{"compound": "Pb2CrWO6", "space_group": "Fm-3m", "method": "HSE06", "density of states N(E) averaged over approximately E_F ± 0.2 eV [states/eV per atom]": 0.161, "spin polarisation in the vicinity of the Fermi level [%]": -100, "maximum spin magnetic moment on a single atom [μ_B]": 2.666}
{"compound": "AlBaLiZn", "space_group": "R3m, no. 160", "method": "vdW-DF", "density of states N(E) averaged over approximately E_F ± 0.2 eV [states/eV per atom]": 0.452, "⟨v_F⟩ [10⁵ m/s]": 4.536}
{"compound": "ordered InZrSe1.5S1.5", "space_group": "Pm, no. 6", "system": "(001) in-plane biaxial strain of +3%, no out-of-plane cell relaxation", "method": "LDA", "density of states N(E) averaged over approximately E_F ± 0.2 eV [states/eV per atom]": 0.657}
{"compound": "Fe3Ni", "space_group": "P2/m, no. 10", "system": "under uniaxial strain of +2% in the [100] direction, other dimensions fixed", "method": "LDA (VWN)", "density of states N(E) averaged over approximately E_F ± 0.2 eV [states/eV per atom]": 1.133, "⟨v_F⟩ [10⁵ m/s]": 2.534, "spin polarisation in the vicinity of the Fermi level [%]": -31.60, "maximum spin magnetic moment on a single atom [μ_B]": 2.435}
{"compound": "CoNi5", "space_group": "P-62m", "system": "-2% biaxial strain in the (0001) plane", "method": "TM", "density of states N(E) averaged over approximately E_F ± 0.2 eV [states/eV per atom]": 1.343, "spin polarisation in the vicinity of the Fermi level [%]": -78.28, "maximum spin magnetic moment on a single atom [μ_B]": 1.831}
{"compound": "FeNiPt6", "space_group": "P4/mmm, no. 123", "system": "biaxially strained by -1% in the (001) plane", "method": "WC", "density of states N(E) averaged over approximately E_F ± 0.2 eV [states/eV per atom]": 1.113, "maximum spin magnetic moment on a single atom [μ_B]": 3.150}
{"compound": "Cr2MoN4Ti", "space_group": "Pmm2, no. 25", "system": "at a pressure of 4.5 GPa", "method": "PBEsol", "density of states N(E) averaged over approximately E_F ± 0.2 eV [states/eV per atom]": 0.483, "spin polarisation in the vicinity of the Fermi level [%]": -27.60, "maximum spin magnetic moment on a single atom [μ_B]": 1.928}
{"compound": "ordered Ta0.5Nb0.5CrMo", "space_group": "Imm2, no. 44", "method": "LAK", "density of states N(E) averaged over approximately E_F ± 0.2 eV [states/eV per atom]": 0.877}
{"compound": "Al4CuRh", "space_group": "C2/m, no. 12", "method": "r²SCAN", "density of states N(E) averaged over approximately E_F ± 0.2 eV [states/eV per atom]": 0.279}
{"compound": "TaV6", "space_group": "I4/mmm, no. 139", "method": "LDA", "density of states N(E) averaged over approximately E_F ± 0.2 eV [states/eV per atom]": 1.685}
{"compound": "Ga5N2As2Sb", "space_group": "Cm", "method": "r2SCAN-L", "density of states N(E) averaged over approximately E_F ± 0.2 eV [states/eV per atom]": 0.092}
{"compound": "Mg4ZnTe5", "space_group": "R-3m", "method": "OFR2", "density of states N(E) averaged over approximately E_F ± 0.2 eV [states/eV per atom]": 0.129}
{"compound": "Hf2NbSe2Te4", "space_group": "P3m1, no. 156", "system": "lattice parameters set to NbMo2Se2Te4 values", "method": "PBEsol", "density of states N(E) averaged over approximately E_F ± 0.2 eV [states/eV per atom]": 0.825}
{"compound": "Ca2Ru2Zn", "space_group": "Immm, no. 71", "method": "optB88-vdW", "density of states N(E) averaged over approximately E_F ± 0.2 eV [states/eV per atom]": 0.390}
{"compound": "Ag2Al2Cu", "space_group": "I4mm, no. 107", "method": "HSE06", "density of states N(E) averaged over approximately E_F ± 0.2 eV [states/eV per atom]": 0.273}
{"compound": "Ag3InSnBi", "space_group": "R3", "method": "r²SCAN", "density of states N(E) averaged over approximately E_F ± 0.2 eV [states/eV per atom]": 0.340}
{"compound": "V", "space_group": "Im-3m, no. 229", "method": "HISS", "density of states N(E) averaged over approximately E_F ± 0.2 eV [states/eV per atom]": 1.259, "⟨v_F⟩ [10⁵ m/s]": 5.384}
{"compound": "InPd3Sn2", "space_group": "P-6m2, no. 187", "system": "at a pressure of 3 GPa", "method": "r²SCAN", "density of states N(E) averaged over approximately E_F ± 0.2 eV [states/eV per atom]": 0.441}
{"compound": "Au4InSb3", "space_group": "Cmmm, no. 65", "method": "r²SCAN", "density of states N(E) averaged over approximately E_F ± 0.2 eV [states/eV per atom]": 0.449}
{"compound": "CdPtSr2", "space_group": "R3m, no. 160", "method": "optB86b-vdW", "density of states N(E) averaged over approximately E_F ± 0.2 eV [states/eV per atom]": 0.603}
{"compound": "Ag", "space_group": "R-3m", "method": "HISS+SOC", "density of states N(E) averaged over approximately E_F ± 0.2 eV [states/eV per atom]": 0.232, "⟨v_F⟩ [10⁵ m/s]": 16.06}
{"compound": "Hf2Se6Ta", "space_group": "R-3, no. 148", "system": "biaxially strained by +1.6% in the (0001) plane", "method": "r2SCAN+D3(BJ)", "density of states N(E) averaged over approximately E_F ± 0.2 eV [states/eV per atom]": 0.452, "energy difference ΔE with respect to the unstrained lattice [meV/atom]": 5.679, "⟨σ_∥⟩ (tension positive) [GPa]": 2.347}
{"compound": "rock-salt HgSe", "space_group": "Fm-3m, no. 225", "system": "I4/mmm before relaxation", "method": "HSE06", "density of states N(E) averaged over approximately E_F ± 0.2 eV [states/eV per atom]": 0.432, "⟨v_F⟩ [10⁵ m/s]": 6.150}
{"compound": "As2Te5", "space_group": "C2/m, no. 12", "system": "biaxially strained by +1% in the (100) plane", "method": "SOGGA", "density of states N(E) averaged over approximately E_F ± 0.2 eV [states/eV per atom]": 0.130}
{"compound": "BaCuMg", "space_group": "P4/nmm, no. 129", "system": "lattice parameters set to BaMgAu values", "method": "sX-LDA", "density of states N(E) averaged over approximately E_F ± 0.2 eV [states/eV per atom]": 0.739}
{"compound": "Cu5Ta", "space_group": "P-62m, no. 189", "method": "PBEsol", "density of states N(E) averaged over approximately E_F ± 0.2 eV [states/eV per atom]": 0.428}
{"compound": "Ge2W", "space_group": "I4/mmm, no. 139", "system": "(110) in-plane biaxial strain of +2.4%, no out-of-plane cell relaxation", "method": "PBEsol+D3(BJ)+SOC", "density of states N(E) averaged over approximately E_F ± 0.2 eV [states/eV per atom]": 0.328, "⟨v_F⟩ [10⁵ m/s]": 4.376}
{"compound": "Al5Cu3", "space_group": "Pmmm, no. 47", "method": "MS-PBEl", "density of states N(E) averaged over approximately E_F ± 0.2 eV [states/eV per atom]": 0.340}
{"compound": "Al2RuTi2", "space_group": "R3m, no. 160", "method": "r²SCAN", "density of states N(E) averaged over approximately E_F ± 0.2 eV [states/eV per atom]": 0.653}
{"compound": "VFeCoAg", "space_group": "Pmmm", "method": "PBEsol", "remark": "doubtful", "density of states N(E) averaged over approximately E_F ± 0.2 eV [states/eV per atom]": 0.860, "⟨v_F⟩ [10⁵ m/s]": 1.966, "spin polarisation in the vicinity of the Fermi level [%]": -86.15, "maximum spin magnetic moment on a single atom [μ_B]": 1.750, "MCA energy (positive for easy-axis anisotropy) [meV/atom]": -0.008, "magneto-crystalline anisotropy energy (MAE) per volume (positive values favour an easy axis) [MJ/m³]": -0.100}
{"compound": "gamma-CuTi", "system": "[110], [001] shear strain component = +0.75%", "method": "LDA", "density of states N(E) averaged over approximately E_F ± 0.2 eV [states/eV per atom]": 0.621, "⟨v_F⟩ [10⁵ m/s]": 3.835}
{"compound": "AuCuPd4Sn4", "space_group": "Pm, no. 6", "method": "r²SCAN", "density of states N(E) averaged over approximately E_F ± 0.2 eV [states/eV per atom]": 0.322}